Computed values

r²SCAN run on MnSc2Se2S2 (Cm, no. 8), at 300 K finished: frequency below which heat is carried in 100 nm grains (50%) = 65 cm-1, frequency below which heat is carried in 100 nm grains (90%) = 204 cm-1
r²SCAN run on KCdZn2(BO3)2F (P-31c, no. 163), at 300 K finished: frequency below which heat is carried in 100 nm grains (50%) = 57 cm-1, frequency below which heat is carried in 100 nm grains (90%) = 203 cm-1